| formula | space group | case | method | remark | E_surf [J m-2] |
|---|---|---|---|---|---|
| In2S3 | Fddd | (010) surface, 10.7 Å film | PBEsol | - | 0.32 |
| (100)-oriented PdAuAg4 surface | C2/m | 8.5 Å slab | HSE06 | doubtful: it includes the strain energy of another functional's geometry | 0.95 |
| (11-20)-oriented ordered Sn0.8Ge0.2Te surface | R-3m | 8.8 Å slab | HSE06 | doubtful: it includes the strain energy of another functional's geometry | 0.18 |
| UCuGa | P63/mmc | (11-20) surface, 9.1 Å film | MACE-MPA-0 (machine-learned potential) | - | 1.40 |
| (110)-oriented Ca5PdAu4 surface | P4/mmm | 5.0 Å slab | r2SCAN | - | 0.67 |
| (10-10)-oriented La2Rh3Zn surface | P63/mmc | 14.5 Å slab | r2SCAN | - | 1.32 |
| Mg5Bi | R32 | (10-10) surface, 9.6 Å film | HSE03 | doubtful: it includes the strain energy of another functional's geometry | 0.58 |
| Cs2KIrF6 | Fm-3m | (110) surface, 6.4 Å film | HSE06 | - | 0.33 |
| Ga5P2Sb3 | Imm2 | (100) surface, 8.3 Å film | PBEsol+D3(BJ) | doubtful: it includes the strain energy of another functional's geometry | 0.90 |
| (010)-oriented Zr2Ru3PdSi3 surface | Amm2 | 16.3 Å slab | r2SCAN | - | 2.38 |
| (100)-oriented ZrNi2Cu surface | I4/mmm | 5.7 Å slab | BEEF-vdW | doubtful: it includes the strain energy of another functional's geometry | 1.92 |
| Fe2Sb3 | R-3c | (10-11) surface, 10.4 Å film | r2SCAN | doubtful: it includes the strain energy of another functional's geometry | 0.87 |
| (100)-oriented Al6AsSb5 surface | C2 | 6.4 Å slab | PBEsol+D3 | doubtful: it includes the strain energy of another functional's geometry | 0.79 |
| CsAgTeS3 | P21/c | (001) surface, 8.2 Å film | PBEsol | - | 0.23 |
| TiTa2Nb6 | C2/m | (001) surface, 5.0 Å film | HSE06 | doubtful: it includes the strain energy of another functional's geometry | 2.69 |
| (110)-oriented ScW surface | P4/nmm | 9.1 Å slab | HISS | doubtful: it includes the strain energy of another functional's geometry | 1.96 |
| (010)-oriented Ga2S2Te surface | Cc | 6.9 Å slab | PET-OMAD-S+D3(BJ) (machine-learned potential) | - | 0.72 |
| BaIrNiAs2 | I-4m2 | (100) surface, 6.0 Å film | HSE06 | doubtful: it includes the strain energy of another functional's geometry | 0.66 |
| LaCo4B4 | P42/n | (001) surface, 5.6 Å film | HISS | doubtful: it includes the strain energy of another functional's geometry | 2.80 |
| (100)-oriented FePt2Ni surface | I-4m2 | 7.4 Å slab | PET-OMat-S (machine-learned potential) | - | 2.10 |
| (100)-oriented HfTa2Ge2 surface | P4/mbm | 6.9 Å slab | r2SCAN+SOC | doubtful: it includes the strain energy of another functional's geometry | 2.38 |
| (111)-oriented L12 AgCu3 surface | Pm-3m | 6.4 Å slab | r2SCAN | doubtful: the k-mesh, or the interpolation on it, may be too coarse | 1.33 |
| (11-20)-oriented Zr2Nb2C3 surface | R-3m | 4.8 Å slab | r2SCAN | - | 2.83 |
| (11-20)-oriented Ti2V4W3 surface | P-3m1 | 8.7 Å slab | HSE06 | doubtful: it includes the strain energy of another functional's geometry | 2.72 |